{"compound": "Sc4GaAl3N8", "space_group": "Cm", "system": "Si substituting for N (site 6 of 8), 1 in 24", "method": "DFT-r2SCAN", "remark": "doubtful", "calculated maximum gap around the Fermi energy [eV]": 0.631}
{"compound": "Ta2RhC", "space_group": "R-3m", "method": "mBEEF", "mean density of states in a window of roughly ±0.4 eV centred on EF [states/eV per atom]": 0.532}
{"compound": "LaY4Al5", "space_group": "P4/mmm", "system": "neutral Y vacancy (site 2 of 2), 40-atom cell", "method": "r2SCAN+SOC", "mean density of states in a window of roughly ±0.4 eV centred on EF [states/eV per atom]": 0.510}
{"compound": "LaAuGe", "space_group": "P-6m2", "method": "DFT-HSE06", "calculated energy gap [eV]": 0.00}
{"compound": "Mo2STe3", "space_group": "Pmm2", "system": "neutral Mo vacancy (site 2 of 4), 24-atom cell", "method": "r2SCAN+rVV10", "maximum host-atom displacement [Å]": 0.159}
{"compound": "BaNiGe", "space_group": "Cmce", "system": "(001) surface plane, film 3.9 angstroms in thickness", "method": "r2SCAN+rVV10", "ionization potential (IP) [eV]": 4.33}
{"compound": "TiMoMn4", "space_group": "F-43m", "method": "HISS", "mean density of states in a window of roughly ±0.4 eV centred on EF [states/eV per atom]": 0.728}
{"compound": "ZrFeRhGa", "space_group": "F-43m", "system": "(110) surface, 6.5 Å film", "method": "DFT-PBEsol", "remark": "doubtful", "mean density of states in a window of roughly ±0.2 eV centred on EF [states/eV per atom]": 0.991, "spin polarization near the Fermi level [%]": -33.28, "largest on-site spin moment [μ_B]": 1.847}
{"compound": "Sr2MgPoO6", "space_group": "C2/m", "system": "Te substituting for Po, 1 in 4", "method": "DFT-r2SCAN", "unit-cell parameter a [Å]": 9.855, "unit-cell parameter b [Å]": 5.687, "unit-cell parameter c [Å]": 5.741, "average bond length at the dopant site (6 nearest neighbors) [Å]": 1.933, "change in cell volume per atom [%]": -1.711}
{"compound": "Cs2TcBr4I2", "space_group": "I4/mmm", "method": "r2SCAN+SOC", "remark": "doubtful: it includes the strain energy of another functional's geometry", "ΔEf [eV atom⁻¹]": -1.21}
{"compound": "TlSe-type thallium monosulfide", "system": "(100) surface plane, film 11.5 angstroms in thickness", "method": "DFT-HSE06", "calculated Eg (direct) [eV]": 1.814, "measured": "TlS (TlS II, α-NaFeO2 type, R-3m): optical gap 1.0 eV (298 K, high-pressure phase retained at ambient pressure, uncertainty 0.1 eV, optical absorption)"}
{"compound": "chalcopyrite magnesium germanium diphosphide", "system": "Au substituting for Ge, 1 of 8 replaced", "method": "DFT (LDA)", "remark": "doubtful: it includes the strain energy of another functional's geometry", "substitution energy E_sub [eV]": 2.18}
{"compound": "Y2Zn2Al", "space_group": "P4/mbm", "system": "(100) surface, 6.9 Å film", "method": "DFT-HSE06", "calculated energy gap [eV]": 0.00}
{"compound": "TiPd2", "space_group": "I4/mmm", "system": "Li substituting for Pd, 1 of 18 replaced", "method": "DFT-HSE06", "mean density of states in a window of roughly ±0.4 eV centred on EF [states/eV per atom]": 0.421}
{"compound": "TaTi3C4", "space_group": "Pm-3m", "system": "Ge substituting for C (next to 2 Ta and 4 Ti), 1 of 16 replaced", "method": "DFT-HSE06", "mean density of states in a window of roughly ±0.4 eV centred on EF [states/eV per atom]": 0.206}
{"compound": "Tl2SnO3", "space_group": "Pnma", "system": "neutral Tl vacancy (4-fold site), 48-atom cell", "method": "DFT-r2SCAN", "average outward breathing displacement of the defect's nearest neighbours [Å]": 0.104, "maximum host-atom displacement [Å]": 0.581}
{"compound": "ordered LaTe0.5Se0.25S0.25", "space_group": "P2/m", "method": "r2SCAN+D3(BJ)", "remark": "doubtful: the average over energy may be far from the value at the Fermi level itself, and can even change the other way", "mean density of states in a window of roughly ±0.4 eV centred on EF [states/eV per atom]": 0.498}
{"compound": "CaMg6Zn6", "space_group": "P6/mmm", "system": "neutral Ca-on-Zn antisite defect, supercell size: 39 atoms", "method": "DFT-HSE06", "mean density of states in a window of roughly ±0.4 eV centred on EF [states/eV per atom]": 0.290}
{"compound": "copper", "space_group": "R-3m", "system": "(10-11) surface plane, film 10.8 angstroms in thickness", "method": "DFT-PBEsol", "workfunction [eV]": 4.84, "measured": "Cu (phase not stated): work function 4.65 eV (polycrystal or average over low-index faces)"}
{"compound": "Sr2YS3", "space_group": "P-3m1", "system": "(11-20) surface plane, film 8.1 angstroms in thickness", "method": "optB88-vdW", "remark": "doubtful: it includes the strain energy of another functional's geometry", "surface energy [J m-2]": 1.10}
{"compound": "Au8Al", "space_group": "C2/m", "system": "neutral Au vacancy (site 3 of 3), 27-atom cell", "method": "DFT-PBEsol", "mean density of states in a window of roughly ±0.4 eV centred on EF [states/eV per atom]": 0.317}
{"compound": "ordered Hf0.5Zr0.5TiTe3", "space_group": "Pm", "method": "DFT-PBEsol", "mean density of states in a window of roughly ±0.4 eV centred on EF [states/eV per atom]": 0.684, "mixing energy relative to ZrTiTe3 and HfTiTe3 in the P21/m structure [meV atom⁻¹]": 0.026}
{"compound": "ZrNi4In", "space_group": "F-43m", "system": "Au substituting for Ni, 1 of 16 replaced", "method": "DFT-HSE06", "remark": "doubtful: it includes the strain energy of another functional's geometry", "substitution energy E_sub [eV]": 0.39}
{"compound": "CdAlAsSe", "space_group": "R3m", "system": "Ga substituting for Al, 1 of 7 replaced", "method": "DFT-r2SCAN", "substitution energy E_sub [eV]": 0.49}
{"compound": "MgY2Ga2", "space_group": "P4/mbm", "system": "(100) surface, 7.3 Å film", "method": "DFT-r2SCAN", "remark": "doubtful", "mean density of states in a window of roughly ±0.2 eV centred on EF [states/eV per atom]": 0.913}
{"compound": "ordered In2Si0.25Ge0.75O", "space_group": "C2", "method": "DFT-PBEsol", "cell volume per atom [Å³ per atom]": 21.4}
{"compound": "ZrTi2Pt9", "space_group": "P4/mmm", "system": "neutral Pt-on-Ti antisite defect, supercell size: 24 atoms", "method": "DFT-PBEsol", "remark": "doubtful: the average over energy may be far from the value at the Fermi level itself, and can even change the other way", "mean density of states in a window of roughly ±0.4 eV centred on EF [states/eV per atom]": 0.544}
{"compound": "SrSnF6", "space_group": "R-3", "method": "DFT-HSE06", "calculated maximum gap around the Fermi energy [eV]": 8.091, "calculated E_LUMO − E_HOMO [eV]": 8.091}
{"compound": "AlGaSSe2", "space_group": "Cc", "method": "DFT-r2SCAN", "CBM effective mass [m₀]": 0.25}
{"compound": "bismuth selenide iodide", "space_group": "Pnma", "system": "Te substituting for I, 1 of 8 replaced", "method": "DFT (LDA)", "remark": "doubtful: it includes the strain energy of another functional's geometry", "substitution energy E_sub [eV]": 2.00}
{"compound": "TaRh2", "space_group": "P63/mmc", "system": "neutral Rh vacancy (14-fold site), 36-atom cell", "method": "r2SCAN+SOC", "mean density of states in a window of roughly ±0.4 eV centred on EF [states/eV per atom]": 0.634}
{"compound": "SnZrNb2S8", "space_group": "P3m1", "system": "Cu substituting for Sn, 1 of 4 replaced", "method": "DFT (LDA)", "remark": "doubtful: it includes the strain energy of another functional's geometry", "substitution energy E_sub [eV]": 1.68}